Task: estimate the HSE06 on r2SCAN geometries result for an O atom (bonded to 1 In, 1 Ga and 1 Zn; 3.10 Å from the defect) at an O vacancy (charge 0; the missing O was bonded to 2 Ga and 1 Zn; nearest metals Ga at 1.3 Å, Zn at 1.9 Å, Ga at 2.5 Å, Ga at 3.1 Å and Zn at 3.4 Å) in amorphous InGaZnO4 (remark: such values missed their lab check; a learned potential made the glass).
Answer: quadrupole coupling C_Q of ¹⁷O 4.46 MHz